DFT results

Formula & Space group & Case & Functional & Remark & Result \\
\hline
Al(CH$_3$CH(CH$_2$)CH$_3$)2* + TaCl$_5$* → Al(CH$_3$CH(CH$_2$)CH$_3$)2Cl* + TaCl$_4$* on the Al-terminated Al$_3$Ta(110) surface & - & - & RPBE//rev-vdW-DF2 & this method puts whole depositions too far uphill; a pose with a barely broken bond is lower; the program warned about an electronic state & reaction energy relative to isolated adsorbed species, without coadsorbate interactions -1.23 eV \\
interstitial O atom in a TaN(001)/amorphous SiO$_2$/TaN(001) structure with 4.0 O/nm² added & - & interface 2, 2.1 Å from the electrode's surface plane, 8.0×10¹³ /cm² & LAK & one site in one model; only its sign was checked against measurements & change in electron barrier height, ΔΦ$_B$,n (positive = higher EWF) 0.22 eV \\
hexagonal elemental ruthenium & P6$_3$/mmc, #194 & vacancy-trapped hydrogen, nearest neighbors of H: 3 Ru & RPBE on rescaled r²SCAN geometries & - & binding energy E$_b$ between the vacancy and the H interstitial (zero-point vibrations omitted, positive if binding is favourable) 0.44 eV; E$_b$(H–vacancy) for interstitial H (positive = bound, incl. r²SCAN ZPE) 0.45 eV \\
the reaction cyclo[CH(SiI2)CHCHCHCH]* → cyclo[CH(SiI)CHCHCHCH]* + I* on Si-terminated TiSi(210) (axes b < c < a) & - & - & r²SCAN+rVV10//rev-vdW-DF2 & the same calculation in rev-vdW-DF2 missed its lab check & activation barrier relative to the adsorbed reactant 0.02 eV \\
Ge(100)-(2×1), with one H on each dimer atom & - & Hf atom (in C6H18HfN3; bonded to 3 N, and to Ge of the surface) of the adsorbed product of the step Ge-H* + Hf(NMe2)4 → Ge-Hf(NMe2)3* + HNMe2, coverage 0.78 per nm² & r²SCAN ΔSCF on r²SCAN+rVV10 geometries & its lab check passed, but had no case like this; its calibration, in a metal, may not carry over; the product may have lower forms; less sure, as electrons probably drifted into a level that the hole pulls down; less sure for a transition metal in a compound & Hf 4f7/2 core ionization energy (relative to the vacuum level of the surface with no adsorbate, calibrated using one experimental peak) 20.04 eV \\
native oxide of molybdenum, modeled as amorphous MoO$_3$ with 4.1 OH per nm² & - & reaction Hf(NMe2)4 → Hf(NMe2)3* + NMe2* (Hf(NMe2)4 = tetrakis(dimethylamido)hafnium) at a full inhibitor layer of aniline (bound by aniline + OH* → C6H6N* + H2O; 2.7 per nm²), surface cell area 1.46 nm² & optB88-vdW//r²SCAN+rVV10 & not checked against measurements; a structure isn't fully relaxed; from a constrained structure, not a true saddle; its electronic state is in doubt; one patch of a glass that a learned potential made & transition-state energy relative to the separated reactants -1.74 eV; ΔE‡ (from the adsorbed state) 0.29 eV; E$_{TS}$(inhibited) − E$_{TS}$(uninhibited), each at its best site -0.37 eV \\
gaseous SF4Cl⁻ & - & singlet, anion of: chlorotetrafluorosulfur & ωB97X-D3(BJ) & - & widest F–S–F angle 171 degrees \\
cubic ruthenium monoaluminide & Pm-3m, #221 & free-standing (110) slab, 2.95 nm thick,, thickness: 14 atomic layers, top-side adsorbate: ordered N at 7.9 atoms/nm², temperature: 300 K, transport direction: [1-10] & r2SCAN meta-GGA & not checked against measurements; magnetic here, unlike the bulk, perhaps spuriously; functionals differ widely on its moments & ballistic electrical conductance per unit transverse length 29.5 G₀/nm; ballistic conductance per unit cross-sectional area 0.773 ×10¹⁵ S/m²; ballistic conductance per unit area normalised by its bulk value 0.568; CRTA conductivity divided by the bulk value at identical τ 0.416; majority-spin fraction of the ballistic conductance 50 %; ballistic conductance relative to the clean film along the same crystal direction 0.838 \\
Pca2_1 HfO$_2$ (101) slab in vacuum (8 cation layers) & - & c as the polar axis, biaxial strain of -3%, no adsorbates, positive and negative faces defined by the unrelaxed slab's polarization & r²SCAN+rVV10 & not checked against measurements; the film left that phase as it relaxed, and what it became depends on the search & out-of-plane distance between metal-ion layers 1 and 2, numbered from the positively poled face 1.850 Å; out-of-plane distance between metal-ion layers 2 and 3, numbered from the positively poled face 2.013 Å; out-of-plane distance between metal-ion layers 3 and 4, numbered from the positively poled face 2.020 Å; out-of-plane distance between metal-ion layers 4 and 5, numbered from the positively poled face 1.975 Å; out-of-plane distance between metal-ion layers 5 and 6, numbered from the positively poled face 2.020 Å; out-of-plane distance between metal-ion layers 6 and 7, numbered from the positively poled face 2.014 Å \\
H-elimination step cyclo[C(CHCH$_2$)CHCHCHCH]* → cyclo[C(CHCH)CHCHCHCH]* + H* on a CoAl(110) slab with Al/Co termination & - & - & r²SCAN+rVV10//rev-vdW-DF2 & not checked against measurements; the slab's lower magnetic state isn't used & reaction energy relative to isolated adsorbed species, without coadsorbate interactions -0.23 eV \\
rutile TiO2 & P42/mnm & interstitial Pd & r²SCAN with HSE06 band edges & a lower state may be missing; a charge may not be stable; such peaks were too low in GaN & free-to-bound emission peak (radiative hole capture, initial q = +3) 0.86 eV \\
unsaturated bond on a C atom bonded to three Si atoms, close to the interface of SiO$_2$ on the polar faces of 4H-SiC, model 2 & - & 0.9 Å inside 4H-SiC from interface 2, SiO$_2$/4H-SiC on the (000-1) C face & HSE06 hybrid DFT & one site in one model & net spin moment of the cell at charge 0 1 μB; C–Si bond length, the shortest bond of the C atom, in charge state 0 1.837 Å; q$_{IAO}$(C), charge state 0 -0.82 e; maximum Hirshfeld spin moment on a single atom (C), charge state 0 0.61 μB \\